First-principles data

At the r²SCAN level, the NbW2 (010) surface in Cmmm (t_film = 13.5 Å) shows a surface energy of 2.98 J/m².

At the PET-OMat-S (machine-learned potential) level, the (100) surface of FePdNi in I4mm (6.5 Å film) shows a surface energy of 1.98 J/m².

According to MEAM (force field), the TiCo3 (0001) surface in P63/mmc (t_film = 10.3 Å) has a surface energy of 2.43 J/m².

According to HSE06, a neutral W-on-Mo antisite in a sheet of WMo2O8 (cell size N_atoms = 33) has a density of states within about 0.4 eV of the Fermi level of 0.191 states/eV per atom.

At the r²SCANh level, Ga2Al6As5Sb3 in Cm shows a theoretical widest gap near the Fermi level of 0.936 eV and a theoretical gap between filled and empty levels of 0.936 eV.

At the HSE06 level, the NbW (001) surface in P4/nmm (t_film = 12.9 Å) shows a theoretical band gap of 0.00 eV.

At the OFR2 level, substitutional Ag on the Mg site in Mg2YPt9 in P4/mmm (1 of 4 replaced) (remark: doubtful: it includes the strain energy of another functional's geometry) shows a substitution energy of 2.54 eV.

According to r²SCAN, substitutional Na on the vanadium site (7-fold site) in V5S4 in I4/m (1 of 15 replaced) has a substitution energy of 1.43 eV.

At the HSE06 level, the (001) surface of Mg2GeO4 in Fddd (10.8 Å film) shows an electron affinity of 3.18 eV.

At the LDA level, a neutral P-on-Sb antisite (site 6 of 6) in In2Ga2PSb3 in Cm (vs. pure elements, 48 atoms/cell) (remark: doubtful: it includes the strain energy of another functional's geometry) shows a defect formation energy of 0.19 eV.

According to r²SCAN, the (010) surface of TaVGe in Pnma (6.8 Å film) has a density of states within about 0.2 eV of the Fermi level of 0.614 states/eV per atom.

According to PBEsol, CaNiCN in P4/nmm has an energy of formation of -0.59 eV per atom.

At the PET-OMat-S (machine-learned potential) level, the L21 GdCu2In (110) surface (t_film = 7.0 Å) shows a surface energy of 1.05 J/m².

According to r²SCAN, substitutional Fe on the Co site (site 5 of 5) in RuIr2Co9 in P-6m2 (doped with 11.1% iron) has a density of states within about 0.4 eV of the Fermi level of 0.952 states/eV per atom, a spin polarisation near the Fermi level of -38.88 %, a net spin moment of the cell of 17.5 μB and a largest spin moment on one atom of 2.448 μB.

According to r²SCAN+SOC, the Sc2Ir6B (111) surface in Fm-3m (t_film = 9.2 Å) has a work function of 5.12 eV.

According to HSE06, substitutional Te on the Sb site in Al5As3Sb2 in Cm (1 of 6 replaced) has a theoretical widest gap near the Fermi level of 1.433 eV and a theoretical gap between filled and empty levels of 0.000 eV.

At the LDA level, a 2D form of Ta2Se in P4/nmm (1 ML) shows a density of states within about 0.2 eV of the Fermi level of 0.717 states/eV per atom.

At the r²SCAN+SOC level, Pd4Cu5 in Immm (remark: doubtful: it includes the strain energy of another functional's geometry) shows an energy of formation of -0.09 eV per atom.

According to r²SCAN, RbNaCuP in P21/m has a shear modulus (Hill average) of 11.24 GPa, a Young's modulus (Hill average) of 28.27 GPa, a Poisson's ratio (Hill average) of 0.258, a longitudinal speed of sound in a polycrystal of 3.262 km/s, a transverse speed of sound in a polycrystal of 1.864 km/s and an elastic Debye temperature of 208.0 K.

According to PBEsol, a neutral vacancy on the O sublattice (5-fold site) in Sr2ScRuO6 in C2/m (vs. pure elements, 30 atoms/cell) (remark: not the ground state) has a defect formation energy of 3.72 eV.

At the LDA level, the NbFe2In (110) surface in Fm-3m (t_film = 6.4 Å) shows a density of states within about 0.2 eV of the Fermi level of 1.107 states/eV per atom, a spin polarisation near the Fermi level of -43.48 % and a largest spin moment on one atom of 2.285 μB.

According to rVV10, a 2D form of SrPb2O2Cl2 in C2/m (thickness of 3 layers) has an ionization potential of 6.03 eV.

According to r²SCAN, a neutral vacancy on the Se sublattice (site 1 of 3) in CdSe in R3m (Se-rich case, periodic cell with 24 atoms) has a defect formation energy of 3.14 eV.

At the PBEsol level, V6AlSn in Pm-3 shows a density of states within about 0.4 eV of the Fermi level of 1.380 states/eV per atom, a spin polarisation near the Fermi level of -6.35 %, a largest spin moment on one atom of 0.155 μB and an energy of mixing from V3Sn and V3Al in the Pm-3n structure of 4.855 meV/atom.